crystal & space group & theory & CIELAB lightness & color coordinate a* & b* coordinate in CIELAB colour space & C* (CIELAB color) \\
\hline
Y3Ni2 & Cmmm & r²SCAN & 79 & 3 & 2 & 3 \\
Sr3In2Sn2 & C2/m & r²SCAN & 74 & -3 & 2 & 3 \\
Mg2Pd3Sn2 & R3m & r²SCAN & 82 & 4 & 40 & 41 \\
LaCo2 & P6/mmm & r²SCAN & 81 & 1 & 2 & 2 \\
HoPt2 & Fd-3m & r²SCAN & 82 & -6 & -4 & 7 \\
Sr2CuAuAl4 & Amm2 & r²SCAN & 76 & 0.00 & 0.00 & 0.00 \\
Mg6NiBi2 & P-62m & r²SCAN & 84 & 0.00 & 1 & 1 \\
La3Rh8Sn & R3m & r²SCAN & 81 & 4 & 5 & 6 \\
SrNiCu2Ga4 & R-3m & r²SCAN & 75 & 6 & -1 & 7 \\
Mo2Rh9Cu & P4/mmm & r²SCAN & 89 & 1 & 1 & 1 \\
VCrCoIr & Pmmm & r²SCAN & 83 & 0.00 & 1 & 1 \\
La8SiBi3Te4 & R-3m & r2SCAN+rVV10 & 64 & 0.00 & -2 & 2 \\
YPdAs2 & P4/nmm & r²SCAN & 74 & 9 & 3 & 10 \\
Ir2Si & Pnma & r²SCAN & 78 & 0.00 & 3 & 3 \\
Mg2Rh5GeSi2 & P4/mbm & r²SCAN & 78 & 1 & 5 & 5 \\
CaCo2RhSi2 & Imma & r²SCAN & 75 & 0.00 & 4 & 4 \\
Y6TeS12 & R-3 & r²SCAN & 51 & 3 & -11 & 11 \\
CaCr2As2 & I4/mmm & r²SCAN & 65 & 4 & -4 & 5 \\
Rh4CuAl3 & Pmmm & r²SCAN & 79 & -1 & 4 & 4 \\
Ba6Ge2ON & Fm-3m & r2SCAN+rVV10 & 64 & 0.00 & -4 & 4 \\
Pd3CuBe2 & P4/mmm & r²SCAN & 81 & 3 & 3 & 4 \\
ZrRuPtIn & F-43m & r²SCAN & 75 & 4 & 0.00 & 4 \\
Hf2PtGa2 & P4/mbm & r²SCAN & 74 & 2 & -2 & 3 \\
pyrite-type platinum dibismuthide & Pa-3 & r2SCAN+rVV10 & 84 & 0.00 & -2 & 2 \\